Simulation summary

Q: What does Stillinger-Weber (force field) give for wurtzite ZnS [P63mc]?
A: The energy relative to zinc blende is 0.00 meV atom⁻¹.